Calculated properties

We ran r²SCAN+D4 on BiCu₂SbS₄ [Pmn2₁] and found that its maximum longitudinal piezoelectric stress coefficient is 0.42 C/m2, its maximum longitudinal piezoelectric strain coefficient is 7.1 pC/N, its piezoelectric voltage coefficient g_33 along the direction of its maximum is 24.7 mV m/N, its largest shear component of the piezoelectric tensor d_ij is 17.5 pC/N, its hydrostatic piezoelectric coefficient d_h is 1.1 pC/N and its highest piezoelectric coupling k² for thickness-longitudinal vibration is 0.6 %.